SiMe3Cl adsorbed on Ir(111), with a quarter layer of O in fcc hollows (2×2), molecular adsorption, coverage 0.98 nm⁻²
functional: r2SCAN+rVV10
remark: at best metastable, as a reacted form is lower in r2SCAN+rVV10
length of the shortest adsorbate-to-surface Cl-Ir bond: 2.53 Å
largest Δd(Si-Cl) on adsorption: 0.073 Å